DD-PBE0 on HSE06 geometries predicts that a complex of substitutional B on the Ga site and a Ga monovacancy (BGa–VGa) in zinc-blende GaAs in F4̄3m, No. 216 (charge -2, spin 1/2, about Cs symmetry, nucleus: As with 1 B at 2.16 Å and 3 Ga at 2.49 Å, 3.48 Å from the atom with the most spin) (remark: the isotropic part lacks core polarization) has a ⁷⁵As isotropic hyperfine coupling constant a_iso of 58.5 MHz and an axial hyperfine interaction parameter b for ⁷⁵As (where A∥ = a + 2b) of 13.9 MHz.